Computed values

The reaction Si-H* + HfI4 → Si-HfI3* + HI on Si(100)-(2×1):H with one H per dimer atom (in-plane cell area 1.18 nm²) was studied in r²SCAN+rVV10, where its dTS(H–I) of the bond formed in the reaction equals 1.67 Å, its dTS(Hf–Si) of the bond formed in the reaction equals 2.72 Å, its dTS(Si–H) of the bond cleaved in the reaction equals 2.54 Å and its lower bound on ν_imag of the transition state equals 402 cm-1. The reaction O-H* + HfI4 → O-HfI3* + HI on methylated amorphous SiO₂ with 2.8 Si-CH₃/nm² and 1.4 OH/nm² (model of SiOCH) (in-plane cell area 1.45 nm²) was studied in r²SCAN+rVV10 (remark: one patch of a glass that a learned potential made; the slab may have a lower form), where its dTS(H–I) of the bond formed in the reaction equals 1.78 Å, its dTS(Hf–O) of the bond formed in the reaction equals 2.01 Å, its dTS(O–H) of the bond cleaved in the reaction equals 1.38 Å, its dTS(Hf–I) of the bond cleaved in the reaction equals 3.22 Å, its lower bound on ν_imag of the transition state equals 588 cm-1 and its zero-point correction to the activation energy measured from the separated reactants equals -0.16 eV.